First-principles data

With r2SCAN+rVV10, we obtain for a sheet of rhombohedral platinum diselenide (PtSe2) (space group R-3m) (5L) an ionization energy of 5.18 eV.

With PBEsol, we obtain for the (110) facet of half-Heusler ZrPdGe (space group F-43m) (8.6 Å thick layer) an ionization energy of 3.93 eV.

Calculations on the (11-20) facet of hexagonal K2AgAuTe2 (space group P-6m2) (7.0 Å thick layer) with WC yield an ionization energy of 4.21 eV.

Calculations on the (11-20) facet of rhombohedral zinc selenide (ZnSe) (space group R3m) (4.0 Å thick layer) with HSE06 yield an ionization energy of 6.53 eV. Experiment gives ZnSe (phase not stated) an ionisation energy of 6.82 eV (photothreshold).

With PBEsol, we obtain for the (11-20) facet of rhombohedral Li2HCl (space group R-3m) (15.0 Å thick layer) an ionization energy of 5.43 eV.

Calculations on the (11-20) surface of MgZn2N2 (space group P-3m1) (6.6 Å film) with WC yield an ionization energy of 4.18 eV.

With r2SCAN+D3(BJ), we obtain for the (100) facet of monoclinic In2AlAs3 (space group C2) (18.9 Å thick layer) an ionization energy of 5.27 eV.

With SCAN, we obtain for a sheet of SiC an ionization energy of 5.19 eV.